Nb2PdPt [Cmmm]; DFT-r2SCAN; elastic constant C44 137 GPa; elastic constant C55 36.6 GPa; elastic constant C66 136 GPa